Calculated properties

At the HSE level, the Co_Cd defect in CdTe shows a distance between Co and its nearest neighbor Te in the 0 charge state of 2.67 angstrom and a Co off-site displacement, q = 0 of 0.05 angstrom.
According to HSE, the Co_Mo defect in 2H-MoTe₂ (No. 194) (remark: this charge state isn't settled) has a distance between Co and its nearest neighbor Te in the +1 charge state of 2.60 angstrom, a Co off-site displacement, q = +1 of 0.16 angstrom, a distance between Co and its nearest neighbor Te in the 0 charge state of 2.60 angstrom, a Co off-site displacement, q = 0 of 0.06 angstrom, a distance between Co and its nearest neighbor Te in the -1 charge state of 2.61 angstrom and a Co off-site displacement, q = -1 of 0.04 angstrom.